When a 2D sheet of Mo$_4$SeS$_3$Te$_4$ is calculated with PBE0@PBE (remark: doubtful), the electron affinity (EA) is 3.95 eV.

We ran DFT (PBEsol) on TaW (Pm-3m) and found that its average volume per atom is 16.5 Å³ per atom.

When the (100) surface of TaWSi$_4$ (#12) (16.0 Å thick) is calculated with PET-MAD-S 1.6 (machine-learned potential), the surface energy is 2.04 J/m².

We ran DFT (PBE) on the (110) surface of SnGeO$_4$ (#109) (9.4 Å thick) and found that its surface energy is 0.81 J/m².